Task: estimate the DFT-PBE result for mercury(II) selenide (P6_3/mmc).
Answer: volumetric mass density 9.33 g/cm³, signed distance to the hull of all other phases (positive above) 225 meV atom⁻¹, cohesive energy E_c 1.39 eV per atom and N(E_F) 0.37 per eV per atom
As measured, HgSe (F-43m) has a cohesive energy of 344 kJ/mol (heats of formation). As measured, HgSe (tiemannite, F-43m) has a density of 8.266 g/cm³.

Task: estimate the r2SCAN+rVV10 result for Y2(OH)2F4·3H2O (C2/m).
Answer: volumetric mass density 3.27 g/cm³, signed distance to the hull of all other phases (positive above) 29 meV atom⁻¹ and cohesive energy E_c 4.66 eV per atom

Q: What does r2SCAN+rVV10 give for MnSbOF3 (P-1)?
A: The volumetric mass density is 4.63 g/cm³ and the cohesive energy E_c is 4.30 eV per atom.

Task: estimate the DFT (r2SCAN) result for double perovskite LiLa2IrO6.
Answer: volumetric mass density 7.72 g/cm³, signed distance to the hull of all other phases (positive above) -38 meV atom⁻¹ and cohesive energy E_c 5.94 eV per atom

Q: What does DFT (r2SCAN) give for TiNb2Al (I4/mmm)?
A: The volumetric mass density is 6.29 g/cm³, the cohesive energy E_c is 5.50 eV per atom and the N(E_F) is 0.89 per eV per atom.

Task: estimate the r2SCAN+rVV10 result for BaBe2P2 (P-3m1).
Answer: volumetric mass density 3.86 g/cm³, signed distance to the hull of all other phases (positive above) 147 meV atom⁻¹ and cohesive energy E_c 4.15 eV per atom

Task: estimate the r2SCAN+rVV10 result for caesium aluminate (Fd-3m).
Answer: volumetric mass density 4.80 g/cm³, signed distance to the hull of all other phases (positive above) -167 meV atom⁻¹ and cohesive energy E_c 5.40 eV per atom

Q: What does r2SCAN+rVV10 give for defect chalcopyrite zinc gallium telluride?
A: The volumetric mass density is 5.64 g/cm³, the signed distance to the hull of all other phases (positive above) is -17 meV atom⁻¹ and the cohesive energy E_c is 2.98 eV per atom.
As measured, it has a density of 5.67 g/cm³ (defect chalcopyrite, structure assignment uncertain).

Q: What does DFT (r2SCAN) give for Cs2Ca3Ge8 (R-3)?
A: The volumetric mass density is 3.46 g/cm³, the signed distance to the hull of all other phases (positive above) is 86 meV atom⁻¹ and the cohesive energy E_c is 3.37 eV per atom.

Q: What does DFT-PBEsol give for Co3Be2Si (P-3m1)?
A: The volumetric mass density is 6.82 g/cm³ and the N(E_F) is 0.26 per eV per atom.

Task: estimate the r2SCAN+U result for TlNb2MoF6 (R-3m).
Answer: volumetric mass density 6.29 g/cm³, signed distance to the hull of all other phases (positive above) 583 meV atom⁻¹ and N(E_F) 0.28 per eV per atom

Task: estimate the DFT (r2SCAN) result for LiRh2Tl (Fm-3m).
Answer: volumetric mass density 11.27 g/cm³, signed distance to the hull of all other phases (positive above) 86 meV atom⁻¹, cohesive energy E_c 3.69 eV per atom and N(E_F) 0.58 per eV per atom